Calculated properties

Formula  Symmetry  System  Theory  Average volume per atom [Å3/atom]
NbS₂  R3̄m, no. 166  uniaxial strain ε = -1% along [112̄0]  r²SCAN+D3(BJ)  19.7